Q: What does DFT-r2SCAN give for K2CuP (potassium copper phosphide) (No. 63)?
A: The theoretical density is 2.76 g/cm³, the energy relative to competing phases is -28 meV per atom and the atomisation energy per atom is 2.68 eV/atom.

Task: estimate the vdW-DF3-opt2 result for ZnRe2O8 (zinc perrhenate) (No. 164).
Answer: theoretical density 5.33 g/cm³ and energy relative to competing phases -77 meV per atom
When ZnRe2O8 (phase not stated) is measured, the density is 5.46 g/cm³.

Task: estimate the optB86b-vdW result for Na2TlCl3 (P-3m1).
Answer: theoretical density 3.91 g/cm³ and energy relative to competing phases 18 meV per atom

Task: estimate the r2SCAN+rVV10 result for BaSnS2 (barium tin sulfide) (No. 14).
Answer: theoretical density 4.61 g/cm³, energy relative to competing phases -15 meV per atom and atomisation energy per atom 4.47 eV/atom
Experiment gives it a density of 4.6298 g/cm³ (monoclinic, from X-ray cell).

Task: estimate the r2SCAN+rVV10 result for Cd2GeSe4 (No. 82).
Answer: theoretical density 5.51 g/cm³, energy relative to competing phases -4 meV per atom and atomisation energy per atom 3.06 eV/atom

Task: estimate the r2SCAN+rVV10 result for YInSe3 (yttrium indium selenide) (No. 160).
Answer: theoretical density 5.11 g/cm³, energy relative to competing phases 25 meV per atom and atomisation energy per atom 4.42 eV/atom

Q: What does DFT-r2SCAN give for Mg2GaPN4 (Pc)?
A: The theoretical density is 3.87 g/cm³, the energy relative to competing phases is -4 meV per atom and the atomisation energy per atom is 4.61 eV/atom.

Q: What does DFT-r2SCAN give for intermetallic YAgSn (No. 186)?
A: The theoretical density is 7.34 g/cm³, the energy relative to competing phases is -80 meV per atom, the atomisation energy per atom is 4.08 eV/atom and the electronic density of states at the Fermi level N(E_F) is 0.12 per eV per atom.

Task: estimate the r2SCAN+rVV10 result for Rb2Ce2S5 (rubidium cerium sulfide) (No. 64).
Answer: theoretical density 4.29 g/cm³, energy relative to competing phases 34 meV per atom and atomisation energy per atom 4.75 eV/atom

Task: estimate the DFT-r2SCAN result for Ta2Ge (tantalum germanide) (No. 140).
Answer: theoretical density 14.39 g/cm³, energy relative to competing phases 60 meV per atom, atomisation energy per atom 6.88 eV/atom and electronic density of states at the Fermi level N(E_F) 0.58 per eV per atom

Q: What does r2SCAN+rVV10 give for intermetallic Pt7Au2 (No. 164) (spin polarisation off)?
A: The theoretical density is 20.88 g/cm³, the atomisation energy per atom is 5.59 eV/atom and the electronic density of states at the Fermi level N(E_F) is 1.413 per eV per atom.

Task: estimate the DFT-r2SCAN result for Ni6SiP (No. 11) (spin polarisation off).
Answer: theoretical density 8.04 g/cm³, atomisation energy per atom 4.85 eV/atom and electronic density of states at the Fermi level N(E_F) 0.585 per eV per atom

Task: estimate the r2SCAN+rVV10 result for PaVO5 (protactinium vanadium oxide) (No. 57).
Answer: theoretical density 6.44 g/cm³, energy relative to competing phases -19 meV per atom and atomisation energy per atom 6.94 eV/atom

Task: estimate the DFT-r2SCAN result for Cu3In2GaSe6 (C2).
Answer: theoretical density 5.65 g/cm³, energy relative to competing phases 4 meV per atom and atomisation energy per atom 3.44 eV/atom

Task: estimate the r2SCAN+U result for Ca6MnSc(BO3)6 (No. 2).
Answer: theoretical density 3.30 g/cm³ and energy relative to competing phases 30 meV per atom

Q: What does DFT-r2SCAN give for Ca7Pb3N2 (calcium lead nitride) (No. 65)?
A: The theoretical density is 5.25 g/cm³, the energy relative to competing phases is -38 meV per atom, the atomisation energy per atom is 3.64 eV/atom and the electronic density of states at the Fermi level N(E_F) is 0.11 per eV per atom.